Simulation summary

* Ge₃SiC (R3m): PET-OMat-S (machine-learned potential) elastic constant C44 50.08 GPa, Poisson's ratio νH in the Hill approximation 0.235, hardness (Vickers, empirical estimate) 7.914 GPa, polycrystalline longitudinal elastic wave velocity vl 5.683 km/s, transverse wave speed cT in a polycrystalline solid 3.346 km/s, ΘD (elastic) 418.9 K
* HgCu₂Cl₄ (I4̄2m): DFT-PBEsol elastic constant C44 2.72 GPa, Poisson's ratio νH in the Hill approximation 0.394
* SiC (P6̄m2): GFN1-xTB (tight binding) elastic constant C44 94.65 GPa, Poisson's ratio νH in the Hill approximation 0.245, polycrystalline longitudinal elastic wave velocity vl 11.22 km/s, transverse wave speed cT in a polycrystalline solid 6.523 km/s, ΘD (elastic) 950.2 K [measured: SiC (3C, F-43m): Debye temperature = 1200 K (300 K); SiC (phase not stated): longitudinal speed of sound = 11.94 km/s (ceramic, sintered, 3.16 g/cm3), transverse speed of sound = 7600 m/s (ceramic, 1.8% porosity); SiC (α, P63mc): Poisson's ratio = 0.19 (ceramic)]
* NaLiHfMoO6 (R3): PET-MAD-S 1.6+D3(BJ) (machine-learned potential) elastic constant C44 50.53 GPa
* Si₅C₃Ge₂ (R3m): PET-OMAD-S (machine-learned potential) elastic constant C44 66.79 GPa
* LaLuAl2O6 (P4/mmm): SevenNet-0 (machine-learned potential) elastic constant C44 108.6 GPa
* Bi₂Ba₃O₆ (I4/mmm): MACE-MPA-0 (machine-learned potential) elastic constant C44 24.39 GPa, Poisson's ratio νH in the Hill approximation 0.281, polycrystalline longitudinal elastic wave velocity vl 4.024 km/s, transverse wave speed cT in a polycrystalline solid 2.219 km/s, ΘD (elastic) 271.4 K
* AlHf₄N₃ (P6₃/mmc): PET-MAD-S 1.6 (machine-learned potential) elastic constant C44 151.0 GPa
* Co₃Mn (P6̄m2): SevenNet-0 (machine-learned potential) elastic constant C44 83.24 GPa, Poisson's ratio νH in the Hill approximation 0.303, polycrystalline longitudinal elastic wave velocity vl 6.003 km/s, transverse wave speed cT in a polycrystalline solid 3.190 km/s, ΘD (elastic) 486.9 K
* Hg₂CdSTe₂ (P3m1): DFT-PBEsol elastic constant C44 12.12 GPa, Poisson's ratio νH in the Hill approximation 0.363, polycrystalline longitudinal elastic wave velocity vl 2.995 km/s, transverse wave speed cT in a polycrystalline solid 1.390 km/s, ΘD (elastic) 147.9 K
* Ga8P3NAs4 (R3m): MACE-MPA-0 (machine-learned potential) elastic constant C44 32.92 GPa, Poisson's ratio νH in the Hill approximation 0.286, hardness (Vickers, empirical estimate) 5.539 GPa, polycrystalline longitudinal elastic wave velocity vl 5.066 km/s, transverse wave speed cT in a polycrystalline solid 2.772 km/s, ΘD (elastic) 333.7 K
* ZnHgSe₂ (P3m1): PET-MAD-S 1.6 (machine-learned potential) elastic constant C44 16.69 GPa, Poisson's ratio νH in the Hill approximation 0.337, polycrystalline longitudinal elastic wave velocity vl 3.387 km/s, transverse wave speed cT in a polycrystalline solid 1.680 km/s, ΘD (elastic) 189.3 K
* Sn₃S₅Se (P3m1): SevenNet-l3i5+D3(BJ) (machine-learned potential) elastic constant C44 9.77 GPa, Poisson's ratio νH in the Hill approximation 0.274
* Al₃Y (Pm3̄m), with the lattice vectors of YPt₃: DFT-PBEsol elastic constant C44 99.38 GPa, Poisson's ratio νH in the Hill approximation 0.208, polycrystalline longitudinal elastic wave velocity vl 7.734 km/s, transverse wave speed cT in a polycrystalline solid 4.698 km/s, ΘD (elastic) 604.0 K
* Sn₂GaLiO₆ (R3): SevenNet-0 (machine-learned potential) elastic constant C44 42.79 GPa, Poisson's ratio νH in the Hill approximation 0.320, polycrystalline longitudinal elastic wave velocity vl 5.849 km/s, transverse wave speed cT in a polycrystalline solid 3.007 km/s, ΘD (elastic) 445.7 K
* AuNi₄Mn₂Si (R3̄m): SevenNet-l3i5 (machine-learned potential) elastic constant C44 26.48 GPa
* GeBi2Se2Te2 (R3m): PET-MAD-S 1.6 (machine-learned potential) elastic constant C44 17.39 GPa
* AlIn₂P₂As (P3m1): GFN1-xTB (tight binding) elastic constant C44 20.98 GPa, Poisson's ratio νH in the Hill approximation 0.345, hardness (Vickers, empirical estimate) 3.277 GPa, polycrystalline longitudinal elastic wave velocity vl 4.556 km/s, transverse wave speed cT in a polycrystalline solid 2.214 km/s, ΘD (elastic) 254.7 K
* Ga₂In₂As₃Sb (R3m): SevenNet-l3i5 (machine-learned potential) elastic constant C44 17.51 GPa, Poisson's ratio νH in the Hill approximation 0.314, hardness (Vickers, empirical estimate) 3.003 GPa, polycrystalline longitudinal elastic wave velocity vl 3.738 km/s, transverse wave speed cT in a polycrystalline solid 1.948 km/s, ΘD (elastic) 212.8 K
* Ga2AlP2N (P3m1): PET-OMat-S (machine-learned potential) elastic constant C44 46.87 GPa
* Al₄AsP₃ (P4̄3m): PBE+D3(BJ) elastic constant C44 61.43 GPa, Poisson's ratio νH in the Hill approximation 0.262, hardness (Vickers, empirical estimate) 7.113 GPa, polycrystalline longitudinal elastic wave velocity vl 7.302 km/s, transverse wave speed cT in a polycrystalline solid 4.146 km/s, ΘD (elastic) 498.3 K
* AlInSc₂O₆ (R3): MACE-MPA-0 (machine-learned potential) elastic constant C44 80.82 GPa, Poisson's ratio νH in the Hill approximation 0.286, polycrystalline longitudinal elastic wave velocity vl 7.653 km/s, transverse wave speed cT in a polycrystalline solid 4.193 km/s, ΘD (elastic) 619.1 K
* GaNO₄ (P3₂21): SevenNet-l3i5 (machine-learned potential) elastic constant C44 31.51 GPa
* W₃Hf₂N₅ (I4/mmm): MACE-MPA-0 (machine-learned potential) elastic constant C44 33.22 GPa, Poisson's ratio νH in the Hill approximation 0.377, polycrystalline longitudinal elastic wave velocity vl 5.255 km/s, transverse wave speed cT in a polycrystalline solid 2.334 km/s, ΘD (elastic) 351.1 K